Within GGA-PBE, NaPdPS4 in I4/mcm is found to have a magnetic moment of 0.0 Bohr magnetons per atom.